At the PBEsol level, Ti3Ru (space group Immm) shows a near-Fermi-level density of states (DOS, window half-width ≈ 0.2 eV) of 1.093 states/eV per atom and an avg. Fermi velocity vF of 2.727 10⁵ m/s. At the r²SCAN level, LaNiCuSi2 (space group P4/nmm) (+1% biaxial strain in the (001) plane) shows a near-Fermi-level density of states (DOS, window half-width ≈ 0.2 eV) of 0.379 states/eV per atom, an elastic strain energy of 1.909 meV atom⁻¹ and an average in-plane stress (σxx + σyy)/2 (tensile > 0) of 1.861 GPa. Measurements on VPt3 (phase not stated) find an ordered moment of 1 μB (for V, 1.7 K, atomically ordered). At the OFR2 level, D022 VPt3 (space group I4/mmm) shows a near-Fermi-level density of states (DOS, window half-width ≈ 0.2 eV) of 0.845 states/eV per atom, an avg. Fermi velocity vF of 3.520 10⁵ m/s, a degree of spin polarisation around EF of 37.64 % and a maximum local spin moment of 1.006 Bohr magnetons. At the PBEsol level, Ba2Co2Rh2As3P (space group C2) (at 4.5 GPa) shows a near-Fermi-level density of states (DOS, window half-width ≈ 0.2 eV) of 0.738 states/eV per atom. At the SOGGA level, tetragonal Mo2Ni intermetallic (space group I4/mcm) ((001) biaxial strain, ε = -1.6%) shows a near-Fermi-level density of states (DOS, window half-width ≈ 0.2 eV) of 1.036 states/eV per atom, an elastic strain energy of 9.924 meV atom⁻¹ and an average in-plane stress (σxx + σyy)/2 (tensile > 0) of -7.261 GPa. At the HSE06 level, monoclinic ZrTaW2C4 (zirconium tantalum tungsten carbide) (space group C2/m) shows a near-Fermi-level density of states (DOS, window half-width ≈ 0.2 eV) of 0.164 states/eV per atom. At the r²SCAN level, HfPdAuAl (space group F-43m) shows a near-Fermi-level density of states (DOS, window half-width ≈ 0.2 eV) of 0.413 states/eV per atom, an avg. Fermi velocity vF of 6.389 10⁵ m/s, a Hill-averaged shear modulus GH of 16.16 GPa, an isotropic Young's modulus in the Voigt–Reuss–Hill (VRH) scheme of 46.95 GPa, a stiffness matrix element C11 of 175.3 GPa and a stiffness matrix element C12 of 158.8 GPa. At the HSE06 level, cubic ScHfGa4 intermetallic (space group F-43m) (at the lattice parameters of ScHfAl4) shows a near-Fermi-level density of states (DOS, window half-width ≈ 0.2 eV) of 0.292 states/eV per atom.